the aqueous cleavage of the Ga-As bond of Ga(OH)2(H2O)-AsH2 (a cluster model of GaAs) by water, no further explicit waters, etchant at 1 mol/L, hydrolysis
functional: ωB97M-V/SMD//B3LYP-D4
remark: this method missed its lab check; includes the metal's uptake of water; the metal may hold too few waters
electronic energy of TS2 (Ga-As bond cleavage) relative to the separated reactants: 4.2 kJ mol⁻¹

Si-N cleavage at SiF2-NH in the silicon nitride ring model SiF2NH(SiH2NH) by HF + H3O⁺ (aq), explicit solvation by 3 extra waters, 1 molar etchant in preassociated form, associative channel
functional: ωB97M-V/SMD//B3LYP-D4
remark: this method missed its lab check; a structure keeps a stray imaginary mode
electronic energy of TS2 (Si-N bond cleavage) relative to the separated reactants: -147.2 kJ mol⁻¹